First-principles data

B2GP-PLYP-D3(BJ)//ωB97X-D3(BJ) predicts that gaseous Nb(SiMe3)Cl4 (name: tetrachloro(trimethylsilyl)niobium) (remark: not checked against measurements) has a vertical ionization energy of 8.72 eV, an adiabatic ionization energy (the cation is rearranged) of 6.85 eV, a vertical electron affinity of 2.03 eV, an adiabatic electron affinity of 2.53 eV and an anion vertical detachment energy of 2.91 eV.
PBE0-D3(BJ)//ωB97X-D3(BJ) predicts that gaseous Zr(NMe2)3(SMe) (name: tris(dimethylamido)(methanethiolato)zirconium) (remark: not checked against measurements) has a vertical ionization energy of 7.38 eV, an adiabatic ionization energy of 6.93 eV, an adiabatic electron affinity of 0.03 eV and an anion vertical detachment energy of 0.49 eV.